DFT results

crystal; symmetry; case; theory; work function φ [eV]
cubic GaCoMnNb; F-43m; (110) surface plane, film 10.4 angstroms in thickness; LDA; 4.51